Calculated properties

Crystal & Symmetry & Method & ΔHf [eV per atom] \\
\hline
MoCuF₈ & P2₁ & r²SCAN+U & -2.3 \\
Np₂P & P-3m1 & GGA-PBE & -0.8 \\
YKCs₂Cl₆ & Fm-3m & HSE06 hybrid DFT & -2.3 \\
LaPO & P2₁/m & r2SCAN meta-GGA & -2.5 \\